First-principles data

adlayer of iPr-dad on Al-terminated NiAl(100), 1.49 nm² cell, iPr-dad: 1,4-diisopropyl-1,4-diazabutadiene by r2SCAN+rVV10//rev-vdW-DF2 (remark: not checked against measurements) => average chemisorption or physisorption energy per adsorbate at 0.7 per nm², negative if bound -4.37 eV, average chemisorption or physisorption energy per adsorbate at 1.3 per nm², negative if bound -4.34 eV, average chemisorption or physisorption energy per adsorbate at 2.0 per nm², negative if bound -3.93 eV
PF3* on Rh(100), 1.16 nm² surface supercell by optB88-vdW//rev-vdW-DF2 => average chemisorption or physisorption energy per adsorbate at 6.0 per nm², negative if bound -1.48 eV, average chemisorption or physisorption energy per adsorbate at 6.9 per nm², negative if bound -1.18 eV
an adlayer of AlCl on Al/Ru-terminated RuAl(110), 1.01 nm² cell by rev-vdW-DF2 (remark: not checked against measurements; lies above a mixture of thinner and denser layers in rev-vdW-DF2) => average chemisorption or physisorption energy per adsorbate at 2.0 per nm², negative if bound -3.18 eV, average chemisorption or physisorption energy per adsorbate at 3.9 per nm², negative if bound -3.27 eV, average chemisorption or physisorption energy per adsorbate at 5.9 per nm², negative if bound -3.37 eV
AlCl adsorbed on the η2-phase CuAl (001) surface, Al/Cu-terminated, in the b < c < a cell setting, 1.23 nm² surface supercell by RPBE//rev-vdW-DF2 (remark: not checked against measurements) => average chemisorption or physisorption energy per adsorbate at 0.8 per nm², negative if bound -1.42 eV, average chemisorption or physisorption energy per adsorbate at 1.6 per nm², negative if bound -1.68 eV, average chemisorption or physisorption energy per adsorbate at 2.4 per nm², negative if bound -1.66 eV, average chemisorption or physisorption energy per adsorbate at 3.2 per nm², negative if bound -1.72 eV, average chemisorption or physisorption energy per adsorbate at 4.1 per nm², negative if bound -1.67 eV, average chemisorption or physisorption energy per adsorbate at 5.7 per nm², negative if bound -1.64 eV